compound & space group & case & method & remark & result & measured \\
\hline
orthorhombic BiMoN$_3$ (bismuth molybdenum nitride) & Cmcm & biaxial ε$_∥$ = -2%, (001) plane & PBEsol+DMFT & - & highest long-lived on-site d-electron moment in the paramagnetic (PM) phase 0.049 μ_B; largest instantaneous d-shell magnetic moment 1.660 μ_B & - \\
cubic CdTe & - & biaxial ε$_∥$ = -2%, (110) plane & LDA & - & calculated minimum direct energy gap 0.652 eV & unstrained CdTe (zincblende, F-43m): band gap 1.43 eV (298 K) \\
cubic TaNiGa intermetallic & F$\bar{4}$3m & - & r2SCAN & - & volume 15.4 A^3/atom & - \\
cubic Au$_3$TlTiS$_4$ (gold thallium titanium sulfide) & P$\bar{4}$3m & - & PBEsol & - & effective mass of electrons 0.37 m0 & - \\
CuInBr4 & I-4 & - & PET-OMAD-S+D3(BJ) (machine-learned potential) & - & compression modulus 18 GPa & - \\
tetragonal La$_3$RuZn$_2$ intermetallic & P4/mmm & -2.4% biaxial strain in (001), no Poisson relaxation & MACE-MPA-0 (machine-learned potential) & without LO-TO splitting & highest-frequency Γ mode without LO–TO splitting 121 1/cm & - \\
rhombohedral In$_4$S$_3$SeTe$_2$ & R3m & - & rVV10 & - & electronic density of states near the Fermi level (within about 0.2 eV) 0.204 states/eV per atom & - \\
hexagonal K$_2$TiH$_6$ (potassium titanium hydride) & P$\bar{6}$2m & - & HLE16 & - & effective mass of electrons 2.74 m0 & - \\
Hf4AsGaN2 & P-6m2 & on the lattice of Hf4AuGaN2 & PBEsol & - & calculated band gap E$_g$ 0.00 eV & - \\
CuAu-ordered CuInTe$_2$ & P$\bar{4}$m2 & - & r2SCAN & without LO-TO splitting & highest-frequency Γ mode without LO–TO splitting 178 1/cm & - \\
cubic Rh$_2$CuGa intermetallic & Fm$\bar{3}$m & with the lattice vectors of Rh$_2$CuSn & TM & - & calculated band gap E$_g$ 0.00 eV & - \\
tetragonal AgGaZn$_5$ intermetallic & P4/mmm & - & N12 & - & calculated band gap E$_g$ 0.00 eV & - \\
TaWN & P4/nmm & - & TPSS & - & volume 12.5 A^3/atom & - \\
RbHS & Cmcm & at 4.5 GPa & PBEsol & - & min. optical phonon freq. at Γ (imag. as negative) 53.73 1/cm; ⟨ε$_∞$⟩ 3.595; static refractive index n(0) averaged over directions 1.896 & - \\
rhombohedral Al$_2$In$_3$N$_3$Sb$_2$ & R3m & - & PET-OMat-S (machine-learned potential) & - & C$_{11}$ 104.5 GPa; C$_{12}$ 58.37 GPa; C$_{13}$ 25.64 GPa; C$_{33}$ 65.94 GPa; C$_{44}$ -0.33 GPa & - \\
rhombohedral HgMg$_3$S$_4$ (mercury magnesium sulfide) & R3m & - & PBEsol & doubtful & ⟨ε$_∞$⟩ 5.268; static refractive index n(0) averaged over directions 2.295 & - \\